Simulation summary

| Crystal | Symmetry | System | Theory | Birefringence at a wavelength of 1550 nm | Minimum phase-matchable second-harmonic wavelength λSH [nm] |
|---|---|---|---|---|---|
| Ag2BeSnS4 | I-4 | wavelength: 1550 | crystal optics for second-harmonic generation (r2SCAN+rVV10's bands, shifted to HSE06's gap) | 0.039 | 1130 |